Crystal	Symmetry	Theory	Remark	Energy of mixing from InGa3O6 and InSc3O6 in the R3 structure [meV/atom]
Ga1 In1 O6 Sc2	R3	GGA-PBE	doubtful: it includes the strain energy of another functional's geometry	18.88